Computed values

With HISS, we obtain for silicon-site hafnium next to an interstitial oxygen atom (Hf(Si)–O(i)) in β-Si3N4 (P6_3/m, no. 176) (M_tot = 1 μ_B at q = -1, M_tot = 0 μ_B at q = -2, metastable state at q = -1) (remark: one charge is never the lowest (negative U); this method missed its lab check) a charge-state transition level (2-/-) referenced to the VBM of 2.43 eV and a charge-state transition level (2-/-) under the CBM of 4.19 eV.